According to ωB97M-V//ωB97X-D3(BJ), InFCl⁻ formation by gas-phase elimination of atomic H from InHFCl⁻ (remark: not checked against measurements) has a dissociation energy D_0 of 1.27 eV.
At the ωB97M-V//ωB97X-D3(BJ) level, gas-phase cleavage of the parent ion InOF⁺ into the fragment ion InF⁺ and atomic O (remark: not checked against measurements) shows a dissociation energy D_0 of 2.20 eV.
According to ωB97M-V//ωB97X-D3(BJ), the gas-phase dissociation TeH(tBu)⁻ (in loosely held pieces) → Te(tBu)⁻ + H (remark: not checked against measurements) has a dissociation energy D_0 of 1.18 eV.
According to ωB97M-V//ωB97X-D3(BJ), the gas-phase dissociation YH2(NH2)⁺ (rearranged) → YH(NH2) + H⁺ (remark: not checked against measurements) has a dissociation energy D_0 of 9.67 eV.
At the ωB97M-V//ωB97X-D3(BJ) level, the gas-phase reaction SnFI$_{2}$⁻ → SnFI + I⁻ (remark: not checked against measurements) shows a dissociation energy D_0 of 1.79 eV.
At the ωB97M-V//ωB97X-D3(BJ) level, the dissociation of gaseous MgI$_{2}$⁺ into MgI and I⁺ (remark: not checked against measurements) shows a dissociation energy D_0 of 4.09 eV.
At the ωB97M-V//ωB97X-D3(BJ) level, the gas-phase dissociation VCl3(NMe2)⁻ → VCl2(NMe2) + Cl⁻ (remark: not checked against measurements) shows a dissociation energy D_0 of 2.81 eV.
At the ωB97M-V//ωB97X-D3(BJ) level, the gas-phase dissociation IrMeF2⁺ → IrMeF + F⁺ (remark: not checked against measurements; a ground state's spin is unsure) shows a dissociation energy D_0 of 12.10 eV.
At the ωB97M-V//ωB97X-D3(BJ) level, the gas-phase reaction GeFBr$_{3}$⁻ → GeBr$_{3}$ + F⁻ (remark: not checked against measurements) shows a dissociation energy D_0 of 3.81 eV.
According to ωB97M-V//ωB97X-D3(BJ), the gas-phase dissociation GeH3(NEtMe)⁺ → GeH3 + NEtMe⁺ (rearranged) (remark: not checked against measurements) has a dissociation energy D_0 of 0.52 eV.
According to ωB97M-V//ωB97X-D3(BJ), the gas-phase dissociation Rh(allyl)3⁻ (rearranged) → Rh(allyl)2 + allyl⁻ (remark: not checked against measurements) has a dissociation energy D_0 of 1.63 eV.
At the ωB97M-V//ωB97X-D3(BJ) level, the gas-phase dissociation BHMeCl⁺ → BMeCl⁺ + H (remark: not checked against measurements) shows a dissociation energy D_0 of 0.36 eV.